compound	symmetry	system	theory	remark	result
ZrS3 (zirconium trisulfide)	P2_1/m	uniaxial strain ε = +1% along [100]	rVV10	-	V/N 22 Å3/atom
LuWO4	P2/c	+0.8% biaxial strain in the (010) plane	r2SCAN+D3(BJ)	-	electronic DOS in a window of about ±0.4 eV centered on the Fermi energy 0.407 states/eV per atom; E_strained − E_unstrained 1.435 meV per atom; average in-plane stress (tensile positive) 2.380 GPa
InAl3P4	P3m1	+4.5% shear strain between [0001] and [1-100]	r2SCAN	without LO-TO splitting	highest-frequency Γ mode without LO–TO splitting 461 cm-1
CuHf2Sb3	P-4m2	-	HSE06	doubtful: it includes the strain energy of another functional's geometry	E_f -0.5 eV/atom
CaSc2HfO6	R-3	-	MS1	-	E_f -3.6 eV/atom
Ga2Al2N3P	P3m1	biaxially strained by -0.8% in the (0001) plane	HSE06	-	lowest zone-centre optic mode frequency (negative when imaginary) 75.70 cm-1
WCoNiSi3	Pmm2	-	PET-OMat-S (machine-learned potential)	-	V/N 14 Å3/atom
Nb3V3C2N4	P3m1	-	PBEsol	-	bulk modulus B0 308 GPa
HgAt	F-43m	-	PET-MAD-S 1.6 (machine-learned potential)	-	V/N 48 Å3/atom
CsRbAg2BrCl3	Cm	-	M11	-	theoretical smallest valence-to-conduction band gap at the same k-point 8.693 eV
HfPd5Zn	P4/mmm	-	LDA	-	V/N 15 Å3/atom
Au2CrO2	P-3m1	biaxially strained by -1% in the (0001) plane	WC	doubtful: the k-mesh, or the interpolation on it, may be too coarse	net magnetization 0.5 μ_B/atom
MnPt3Ga2	P-3m1	-	r2SCAN+SOC	not the ground state	electronic DOS in a window of about ±0.2 eV centered on the Fermi energy 0.364 states/eV per atom; largest single-site spin moment (m_max) 4.094 μ_B; maximum on-site orbital magnetic moment (absolute value) 0.015 μ_B
HfRhCuSn	F-43m	-	HISS	-	bulk modulus B0 174 GPa
Rb2KTcO4	I-4	-	r2SCAN	-	V/N 20 Å3/atom
In2SnSTe2	P3m1	-	HSE06	without LO-TO splitting	highest-frequency Γ mode without LO–TO splitting 186 cm-1
Ag2Te2Se	C2/m	-	optB88-vdW	without LO-TO splitting	highest-frequency Γ mode without LO–TO splitting 165 cm-1
Cd4ZnSe2Te3	Imm2	-	r2SCAN+rVV10	-	V/N 31 Å3/atom
In4AlAs3Sb2	R3m	biaxially strained by +1.5% in the (0001) plane	PBEsol	without LO-TO splitting	highest-frequency Γ mode without LO–TO splitting 302 cm-1
GeSiN2O	Cm	-	r2SCAN	-	V/N 13 Å3/atom
Rb2LiAgThO4	Cm	-	r2SCAN	doubtful	harmonic mean of the directional hole effective masses 3.157 m_e
Pb2Zn3S2Se3	R3m	-	PBEsol	-	harmonic mean of the directional hole effective masses 0.392 m_e
Pb2SnSSe2	P-3m1	-	PBEsol	-	E_f -0.5 eV/atom
Y2AsTe	R-3m	-	SCAN	-	V/N 27 Å3/atom
Cd4TeO3	P-43m	-	r2SCAN	-	V/N 20 Å3/atom
TiNH	F-43m	applied [001]–[110] shear of +3%	LDA	-	lowest zone-centre optic mode frequency (negative when imaginary) 180.8 cm-1
CdZn4Se2Te3	R3m	-	SevenNet-l3i5 (machine-learned potential)	-	single-crystal elastic constant C44 15.80 GPa; Poisson's ratio from the Hill-averaged bulk and shear moduli 0.326; longitudinal acoustic velocity (polycrystalline average) 3.628 km s⁻¹; aggregate shear-wave velocity VS 1.843 km s⁻¹; Debye temperature from elastic constants 201.5 K
Al4As3Sb	R3m	on the lattice of Ga4As3Sb	HSE06	-	theoretical bandgap energy 1.3 eV
HfNbPtS6	P3m1	-	rVV10	-	theoretical bandgap energy 0.0 eV
Ca3InPd4	Im-3m	-	PBEsol	-	electronic DOS in a window of about ±0.4 eV centered on the Fermi energy 0.388 states/eV per atom; G_VRH 20.18 GPa; isotropic Young's modulus in the Voigt–Reuss–Hill (VRH) scheme 55.80 GPa; maximum zone-centre vibrational frequency of the computational cell 239.2 cm-1; enthalpy of mixing ΔH_mix from the Pm-3m end members CaPd and InPd -34.53 meV per atom; Poisson's ratio from the Hill-averaged bulk and shear moduli 0.382
BeZn4Te5	I-4m2	-	PET-MAD-S 1.6 (machine-learned potential)	-	lowest zone-centre optic mode frequency (negative when imaginary) 45.90 cm-1; mean phonon thermal conductivity κph at a temperature of 300 K 17.73 W/(m·K); κph(300 K) perpendicular to the c axis 19.86 W/(m·K); average lattice thermal conductivity of the isotopically pure crystal at 300 K 18.49 W/(m·K)
In2Ga4AsP3BiSb	C2	-	HISS	-	V/N 25 Å3/atom